{"formula": "Ba4In6O13", "sg": "Iba2", "xc": "r²SCAN+rVV10", "formation energy [eV/atom]": -2.26}
{"formula": "NaAg7Ga8O16", "sg": "C2/m, no. 12", "xc": "r²SCANh", "formation energy [eV/atom]": -1.48}
{"formula": "Bi15ScO24", "sg": "Pm, no. 6", "xc": "r2SCAN", "formation energy [eV/atom]": -1.40}
{"formula": "orthorhombic barium orthosilicate", "sg": "Pnma, no. 62", "xc": "r2SCAN", "formation energy [eV/atom]": -3.27, "measured": "formation enthalpy = -2272.3 kJ/mol (orthorhombic, 298 K)"}
{"formula": "MgGa2S4", "sg": "Imma", "xc": "r2SCAN", "formation energy [eV/atom]": -0.99}
{"formula": "Ti4WC5", "sg": "C2/m", "xc": "r2SCAN", "formation energy [eV/atom]": -0.83}
{"formula": "Sr2InGe3", "sg": "P3m1, no. 156", "xc": "r2SCAN", "formation energy [eV/atom]": -0.52}
{"formula": "Ag2BeSnTe4", "sg": "I-42m, no. 121", "xc": "r2SCAN", "formation energy [eV/atom]": -0.20}
{"formula": "orthorhombic perovskite ScVO3", "xc": "r²SCAN+U", "formation energy [eV/atom]": -3.20}
{"formula": "rock-salt rubidium bromide", "sg": "Fm-3m, no. 225", "xc": "r²SCAN+rVV10", "formation energy [eV/atom]": -1.98, "measured": "formation enthalpy = -394.6 kJ/mol (cubic, 298 K)"}
{"formula": "Li3BaGe2", "sg": "C2/m, no. 12", "xc": "r2SCAN", "formation energy [eV/atom]": -0.45}
{"formula": "Lu12Y11AgO24(O2)12", "sg": "Cm, no. 8", "xc": "HSEsol", "formation energy [eV/atom]": -2.99}